DFT results

Formula	Space group	Theory	Remark	Lowest zone-center optical phonon frequency (negative if imaginary) [cm⁻¹]
ordered NaBiS₁.₅Te₀.₅	Cm	DFT (PBE)	-	36.98
ScAlSb₂	R3m	PET-OMAD-S (machine-learned potential)	-	29.71
ordered WS₁.₅Te₀.₅	Pmn2₁	PBE+D3(BJ)	-	26.71
CoNiGeSi	Pmm2	PET-OMat-S (machine-learned potential)	doubtful: it relaxed to a cell whose proportions differ from the given one's by over 8%	142.4
ordered W₀.₅Mo₀.₅N	P3m1	SevenNet-l3i5 (machine-learned potential)	-	60.73
VW₂Si₆	Fmmm	SevenNet-0 (machine-learned potential)	-	81.45
WMoC	P2₁/c	DFT (PBE)	-	110.4
FeNi₂	I4/mmm	EAM (force field)	-	247.6
TiVGe4	F222	SevenNet-l3i5 (machine-learned potential)	-	72.17
TiNiCuZn	P4mm	PET-OMat-S (machine-learned potential)	-	139.2
ordered AlAs₀.₂Sb₀.₈	R3m	PET-OMat-S (machine-learned potential)	-	38.03
ordered PtGe₀.₅Si₀.₅	Pmc2₁	PET-MAD-S 1.6 (machine-learned potential)	-	-32.37
ordered In₀.₅Ga₀.₅Se₀.₅Te₀.₅	C2	MACE-MPA-0 (machine-learned potential)	-	24.65
InCu₃O₂	R3̄m	WC	-	68.30
GaAl₂AsSb₂	Imm2	DFT (PBEsol)	-	60.74
NbFeCoSi	F-43m	MACE-MPA-0 (machine-learned potential)	-	195.6
ordered Hf₀.₅Zr₀.₅NI	R3m	PBE+D3(BJ)	-	64.06
ordered GeAs₀.₅P₀.₅	Cm	MACE-MPA-0+D3(BJ) (machine-learned potential)	-	57.62
Pd₂Ni₃	I4/mmm	SevenNet-l3i5 (machine-learned potential)	doubtful: it relaxed to a cell whose proportions differ from the given one's by over 8%	73.17
SrSi₂	P3̄m1	PET-OMAD-S (machine-learned potential)	-	158.1
PtPdSi	P6̄2m	DFT (PBEsol)	-	52.47
Ga3AlN3P	Cm	PET-MAD-S 1.6 (machine-learned potential)	-	109.5
Co₂AgCu	Cm	EAM (force field)	-	98.49
ordered AlP₀.₈As₀.₂	I4̄	PET-OMAD-S+D3(BJ) (machine-learned potential)	-	126.5